* Sn2Si3Ge11 (Pm): SevenNet-l3i5 (machine-learned potential) bulk modulus B 58 GPa
* In2Ga2AsN3 (Pm): PET-MAD-S 1.6 (machine-learned potential) bulk modulus B 119 GPa
* intermetallic Th<sub>3</sub>Rh<sub>3</sub>Al<sub>2</sub>Ga (Amm2): PET-MAD-S 1.6 (machine-learned potential) bulk modulus B 110 GPa
* spinel CdCr2S4 (Fd-3m): r2SCAN+rVV10 bulk modulus B 93 GPa